Simulation summary

At the HSE06 level, InGa2BP4 (space group Pm) shows an energy of formation of -0.27 eV per atom.
According to rSCAN, Cs2CdGeO4 (space group I-4) (remark: doubtful: it includes the strain energy of another functional's geometry) has an energy of formation of -1.73 eV per atom.
According to LDA, Ga3PAs2 (space group C2) (remark: doubtful: it includes the strain energy of another functional's geometry) has an energy of formation of -0.33 eV per atom.
At the PET-OMat-S (machine-learned potential) level, Cs2TcBr4I2 (space group I4/mmm) shows an energy of formation of -1.16 eV per atom.
According to rVV10, CaAsP2 (space group P-1) (remark: doubtful: it includes the strain energy of another functional's geometry) has an energy of formation of -0.57 eV per atom.
According to PBEsol, Ti2GeO6 (space group P4_2/mnm) has an energy of formation of -2.63 eV per atom.
According to vdW-DF, Nb3SnC (space group Cmcm) (remark: doubtful: it includes the strain energy of another functional's geometry) has an energy of formation of -0.30 eV per atom.
According to mBEEF, Hg3Se2Te (space group Cc) (remark: doubtful: it includes the strain energy of another functional's geometry) has an energy of formation of -0.22 eV per atom.
At the optB88-vdW level, YLu2Sc3Pd6 (space group Immm) (remark: doubtful: it includes the strain energy of another functional's geometry) shows an energy of formation of -0.96 eV per atom.
At the r2SCAN level, Sc4InAl3N8 (space group R3m) shows an energy of formation of -1.53 eV per atom.
At the r2SCAN level, CaBi2O6 (space group P-31m) shows an energy of formation of -1.50 eV per atom.
According to LDA, CsRbRuCl4Br2 (space group I-4m2) has an energy of formation of -1.40 eV per atom.
According to HSE06, Ta8Au (space group I4/mmm) (remark: doubtful: it includes the strain energy of another functional's geometry) has an energy of formation of -0.08 eV per atom.
At the LDA level, elpasolite K2NaCrF6 (remark: doubtful: it includes the strain energy of another functional's geometry) shows an energy of formation of -3.08 eV per atom.
At the PET-OMAD-S (machine-learned potential) level, TaNbN (space group P2_1/m) shows an energy of formation of -0.97 eV per atom.
According to N12, Li2FeCoO4 (space group Imm2) (remark: doubtful: it includes the strain energy of another functional's geometry) has an energy of formation of -1.48 eV per atom.
According to rev-vdW-DF2, LuIn5C3At6 (space group P31m) has an energy of formation of 0.13 eV per atom.
At the optB88-vdW level, Pt8PdAl2 (space group C2/m) (remark: doubtful: it includes the strain energy of another functional's geometry) shows an energy of formation of -0.47 eV per atom.
At the MACE-MPA-0 (machine-learned potential) level, Sn2Si3Ge (space group P21) shows an energy of formation of 0.24 eV per atom.
At the OFR2 level, BeZn3Se4 (space group P-43m) shows an energy of formation of -0.77 eV per atom.
According to LDA, Cs4Sn2Br3ClI4 (space group C2/m) has an energy of formation of -1.73 eV per atom.
At the MACE-MPA-0 (machine-learned potential) level, CaNd2Ni4Ga2 (space group C2/m) shows an energy of formation of -0.47 eV per atom.
According to rVV10, SrCaRu4Ga10 (space group C2/m) (remark: doubtful: it includes the strain energy of another functional's geometry) has an energy of formation of -0.27 eV per atom.
At the r2SCAN+SOC level, TaVGe (space group Pnma) (remark: doubtful: it includes the strain energy of another functional's geometry) shows an energy of formation of -0.47 eV per atom.